LuInN2 (R-3m) by HSEsol -> volume per atom 13 Å³ per atom
K2LiAlH6 (P63mc) by DFT (r2SCAN) -> volume per atom 12 Å³ per atom